Fe$_{3}$Pt$_{2}$Ni$_{3}$ (P4mm, #99)
functional: EAM (force field)
elastic constant C44: 97.80 GPa